CuCoSi2 (Pmn2_1) by rSCAN (remark: doubtful: it includes the strain energy of another functional's geometry) → formation energy -0.11 eV per atom
MoGeSi (Cmcm) by PBE → formation energy -0.30 eV per atom
Ga2Ge2O7 (C2/c) by LDA (remark: doubtful: it includes the strain energy of another functional's geometry) → formation energy -1.92 eV per atom
Ti5TaC4Si2 (P3m1) by PBEsol → formation energy -0.87 eV per atom
Al3Cu2 (R-3m) by MACE-MPA-0 (machine-learned potential) → formation energy -0.09 eV per atom
SnInAg (P3m1) by LDA (remark: doubtful: it includes the strain energy of another functional's geometry) → formation energy 0.06 eV per atom
HfSn3Se3S5 (Cm) by PBE+D3(BJ) → formation energy -0.72 eV per atom
InSb3Te6 (Cm) by PET-OMAD-S (machine-learned potential) (remark: doubtful: it includes the strain energy of another functional's geometry) → formation energy -0.16 eV per atom
CoCuAl (P3m1) by MACE-MPA-0 (machine-learned potential) → formation energy -0.04 eV per atom
Ti2HfSiO8 (Pm) by PBEsol → formation energy -3.11 eV per atom
Ti2CN (Pmmn) by PBEsol → formation energy -1.44 eV per atom
B2 AuY (Pm-3m) by PET-OMAD-S (machine-learned potential) → formation energy -0.86 eV per atom
TiZrHf4N4 (Pm) by PW91 (remark: doubtful: it includes the strain energy of another functional's geometry) → formation energy -1.47 eV per atom
Hf8BN3O4 (R-3m) by MACE-MPA-0 (machine-learned potential) → formation energy -2.04 eV per atom
titanium monosilicide (Cmmm) by LDA (remark: doubtful: it includes the strain energy of another functional's geometry) → formation energy -0.61 eV per atom; vs observed: TiSi (orthorhombic, Pnma): formation enthalpy -39.2 kcal/mol
Al5InGa2P6As2 (P1) by PBEsol → formation energy -0.45 eV per atom
L12 AuAg3 (Pm-3m) by PBE → formation energy -0.05 eV per atom
Ge2Sc2S5 (P-3m1) by AM05 (remark: doubtful: it includes the strain energy of another functional's geometry) → formation energy -1.14 eV per atom
Cd2Zn3S5 (R3m) by PBEsol → formation energy -0.72 eV per atom
In2SeS (Pm), sheet, layer number N = 1 by PET-MAD-S 1.6+D3(BJ) (machine-learned potential) → formation energy -0.65 eV per atom
Ba4Zr3SnP4Cl4, sheet by PBEsol → formation energy -1.07 eV per atom
InBAl8As6Sb4 (Pm) by PW91 (remark: doubtful: it includes the strain energy of another functional's geometry) → formation energy -0.22 eV per atom
TiHf2CN2 (I4/mmm) by r2SCAN+SOC → formation energy -1.67 eV per atom
Na2SbNbO6 (Fm-3m) by LDA → formation energy -2.31 eV per atom
Sn2ZrSeS5, sheet by MACE-MPA-0+D3(BJ) (machine-learned potential) → formation energy -0.75 eV per atom
AlNb2N3 (C2/m) by r2SCAN (remark: doubtful: it includes the strain energy of another functional's geometry) → formation energy -1.18 eV per atom
SnPbSTe (R3m) by WC → formation energy -0.45 eV per atom
TiAu2MgGe2 (R3m) by PBE (remark: doubtful: it includes the strain energy of another functional's geometry) → formation energy -0.24 eV per atom
PtAsBr (P3m1), sheet, layer number N = 1 by PET-MAD-S 1.6 (machine-learned potential) (remark: doubtful: it includes the strain energy of another functional's geometry) → formation energy -0.39 eV per atom
Pb3Si2C3 (P3m1) by r2SCAN (remark: doubtful: it includes the strain energy of another functional's geometry) → formation energy 0.50 eV per atom
Zn3CdO4 (Amm2) by MACE-MPA-0 (machine-learned potential) → formation energy -1.42 eV per atom
Sn5S3Se7 (Cm) by PET-OMAD-S+D3(BJ) (machine-learned potential) → formation energy -0.43 eV per atom